With HSE06 ΔSCF on r2SCAN geometries, we obtain for Mg on Cu's site in Cu2O (space group Pn-3m) (charge +1, atom: Cu with 2 O at 2.03 to 2.04 Å and 4 Cu at 2.32 to 2.62 Å, 2.8 Å from the defect) (remark: such values missed their lab check, which had only other elements) a binding-energy shift of the Cu 2p photoemission peak from its position in the defect-free material of 0.58 eV. Calculations on a complex of nitrogen replacing oxygen and the copper interstitial in α-quartz silicon(IV) oxide (space group P3₂21) (charge 0, atom: Cu with 1 N at 1.84 Å and 1 O at 1.91 Å, part of the defect) with HSE06 ΔSCF on r2SCAN geometries (remark: such values missed their lab check, which had only other elements) yield a Cu 2p core-level binding energy shift relative to interstitial Cu in charge state +1 of -1.29 eV.